First-principles data

We ran HSE06 on the sulfur vacancy in MgPSeS2 (C2/m) and found that its transition level ε(+/0) measured from the VBM is 0.29 eV, its transition level ε(+/0) measured down from the CBM is 3.16 eV, its transition level ε(0/-) measured from the VBM is 3.16 eV, its transition level ε(0/-) measured down from the CBM is 0.29 eV, its transition level ε(-/2-) measured from the VBM is 3.28 eV and its transition level ε(-/2-) measured down from the CBM is 0.17 eV.
When gallium on the selenium site in BaGa2Se4 (Cccm) (Wyckoff site 8k, x = 0.25, y = 0.25, z = 0.16, growth conditions minimizing the defect formation energy) is calculated with r2SCAN+rVV10 with HSE06 band edges (remark: further charges may be stable), the E_f(q = -3, EF = E_VBM) is 10.60 eV.
When the germanium vacancy in Dy3AgGeS7 (P63) is calculated with HSE06 (remark: 4f levels left out), the transition level ε(2+/0) measured from the VBM is 1.11 eV, the transition level ε(2+/0) measured down from the CBM is 1.82 eV, the transition level ε(0/2-) measured from the VBM is 1.41 eV, the transition level ε(0/2-) measured down from the CBM is 1.51 eV, the transition level ε(2-/4-) measured from the VBM is 1.77 eV and the transition level ε(2-/4-) measured down from the CBM is 1.15 eV.
When the (010) surface plane of Co7Al12 (P-1) (half a layer of CoAl2 termination above CoAl) is calculated with r2SCAN, the magnetization integrated within the sphere around each topmost Co atom is 1.00 μ_B.
When the (110) surface plane of CdAs2 (I4122) (half a layer of Cd termination above 2 As) is calculated with r2SCAN+rVV10, the perpendicular relaxation of the outermost cadmium atoms away from the slab's central plane is -0.61 Å.
When a carbon-on-nitrogen substitution in spinel Sn3N4 is calculated with HSE06, the transition level ε(3+/+) measured from the VBM is 0.53 eV, the transition level ε(3+/+) measured down from the CBM is 1.11 eV, the transition level ε(+/0) measured from the VBM is 0.73 eV, the transition level ε(+/0) measured down from the CBM is 0.91 eV, the transition level ε(0/-) measured from the VBM is 1.06 eV and the transition level ε(0/-) measured down from the CBM is 0.57 eV.
We ran r2SCAN+U on the (10-14) surface plane of ZnMn3O7 (R-3) (half a layer of O termination above O, half a layer of Zn, Mn, half a layer of O and Mn, from the bulk band edges) and found that its E_vac − E_VBM is 7.02 eV.
We ran r2SCAN on the (001) surface plane of Cu2ZnGeTe2S2 (Fmm2) (half a layer of Cu termination above 2 Te) and found that its workfunction is 4.07 eV.
We ran r2SCAN+rVV10 on a disordered solid solution of Cd0.5Mn0.5Se (F-43m) and found that its average Cd–Se nearest-neighbor distance is 2.64 Å and its average Mn–Se nearest-neighbor distance is 2.53 Å.
We ran r2SCAN with HSE06 band edges on Ge vacancy in GeTa2O6 (Cc) and found that its unpaired electron count at charge +2 is 0.00, its unpaired electron count at charge -1 is 1 and its unpaired electron count at charge -2 is 0.00.
We ran r2SCAN on Ag3FeF8 (P1) and found that its theoretical bandgap is 0.13 eV.
We ran r2SCAN on Ba4Y2Cu5FeO14 (Cmmm) and found that its nearest-neighbour bond length d(Fe–O) is 1.80 Å, its nearest-neighbour bond length d(Cu–O) is 1.86 Å, its nearest-neighbour bond length d(Y–O) is 2.39 Å and its nearest-neighbour bond length d(Ba–O) is 2.73 Å.
When the oxygen self-interstitial in paratellurite (TeO2) (in the growth environment that most promotes this defect) is calculated with r2SCAN with HSE06 band edges (remark: further charges may be stable), the E_f(q = 0, EF = E_VBM) is 2.26 eV and the E_f(q = -2, EF = E_VBM) is 5.63 eV.
We ran r2SCAN with HSE06 band edges on a lanthanum-on-calcium substitution in two-layer pseudowollastonite (CaSiO3) (8f site at (0.09, 0.24, 0.5), most favorable growth conditions for the defect) (remark: further charges may be stable) and found that its E_f(q = +1, EF = E_VBM) is -4.09 eV and its E_f(q = -1, EF = E_VBM) is 7.82 eV.
When VSbO4 (I41md) is calculated with r2SCAN, the net spin moment is 0.33 μB/atom.
When Ni on Nb's site in Sr4AlNbO8 (P21/c) is calculated with r2SCAN with HSE06 band edges, the transition level ε(2-/3-) measured from the VBM is 2.84 eV and the transition level ε(2-/3-) measured down from the CBM is 1.76 eV.